Calculated properties

Q: What does a mean-field microkinetic model on rev-vdW-DF2 (worse than guessing on published processes) give for non-plasma ALD of iridium on (211)-oriented iridium with CH3OH dosed after each (MeCp)Ir(CHD) pulse (doses: 10 Pa for 2 s then 100 Pa for 10 s, with 5 s purges, chd: 1,3-cyclohexadiene) (remark: this model missed its lab check; every site acts as a step edge in the model; the precursor already loosens a ligand as it lands; the model has no sink for the precursor's carbon, so any that stays limits growth; by-products leave only because the model's crowding weakens their binding; self-limited growth, with solid C favoured; growth that counts as self-limited may still rise with the dose)?
A: The net GPC (Ir, 200 °C) is 0.83 atoms/nm² and the net GPC (Ir, 400 °C) is 1.6 atoms/nm².